AlGa2F9 [P-3m1, #164] / r²SCAN (remark: doubtful: it includes the strain energy of another functional's geometry) / ΔH_mix relative to AlF3 (Pm-3m) and GaF3 (Pm-3m): 4.415 meV per atom